formula & symmetry & functional & result \\
\hline
C12H12CoN4O4 & C2/c & r2SCAN+rVV10 & electron DOS effective mass 22 m_0; conduction band effective density of states N$_c$ at room temperature 2.6e+21 cm^-3; energy separation to the next conduction band of the same spin 0.57 eV; m$_{dh}$* 16 m_0; effective density of states in the valence band at room temperature 1.6e+21 cm^-3; energy separation to the next valence band of the same spin 0.18 eV \\
monoclinic KPb$_2$YBr$_8$ & P2/m, #10 & r2SCAN+rVV10 & splitting of the top two valence bands 0.03 eV \\
TlPdIO6 & P312 & HSE06 & calculated E$_g$ (direct) 2.68 eV; calculated band gap including spin-orbit coupling 2.20 eV; calculated spin-orbit-corrected direct band-gap energy 2.64 eV \\
La3Pt2AuIn3 & P-62m & r2SCAN & plasma energy ħω_p 3.23 eV; root-mean-square Fermi velocity 4.38 ×10⁵ m/s; ρλ 22.9 ×10⁻¹⁶ Ω m²; minimum plasma frequency 2.15 eV; largest principal plasma frequency 4.70 eV; figure of merit ρλ along the optimal transport axis 11.1 ×10⁻¹⁶ Ω m² \\
monoclinic Fe$_5$Te$_4$ & C2/m, #12 & r2SCAN & total magnetic moment per atom 0.00 μ_B/atom \\
orthorhombic LaRhGe$_2$ & Cmcm, #63 & r2SCAN & (ρλ)_max (worst transport axis) 45.5 ×10⁻¹⁶ Ω m² \\
rhombohedral Zr$_2$AuP & R$\bar{3}$m, #166 & r2SCAN & average interband ε₂ between 800 and 2500 nm 37 \\
monoclinic LiSrIBr$_2$ & P2$_1$/m, #11 & r2SCAN+rVV10 & formation enthalpy -1.95 eV per atom \\